With PBE0-D3(BJ), we obtain for the gas-phase reaction Rh(acac)(chd) → Rh(chd) + acac (acac: acetylacetonato, chd: 1,3-cyclohexadiene) (remark: not checked against measurements; a structure keeps a stray imaginary mode) an enthalpy of bond dissociation at 298 K of 433.5 kJ mol⁻¹ and a molar reaction entropy Δ_rS_m at 298 K and 1 bar of 226 J/(mol K).
With CCSD(T)//PBE0-D3(BJ), we obtain for the gas-phase reaction MoCl5(OSiMe3) → MoCl5 + OSiMe3 (remark: not checked against measurements) an enthalpy of bond dissociation at 298 K of 256.3 kJ mol⁻¹.
With ωB97M(2)//PBE0-D3(BJ), we obtain for the gas-phase reaction BBr3(py) → BBr3 + pyridine (py: pyridine) (remark: this method missed its lab check) an enthalpy of bond dissociation at 298 K of 126.3 kJ mol⁻¹.
With ωB97M-V//PBE0-D3(BJ), we obtain for the gas-phase reaction SbH2(OH) → SbH2 + OH (remark: not checked against measurements) an enthalpy of bond dissociation at 298 K of 316.2 kJ mol⁻¹, a Gibbs free energy change of the reaction at 298 K and 1 bar of 273 kJ mol⁻¹, a Gibbs free energy change of the reaction at 500 K and 1 bar of 244 kJ mol⁻¹ and a Gibbs free energy change of the reaction at 700 K and 1 bar of 215 kJ mol⁻¹.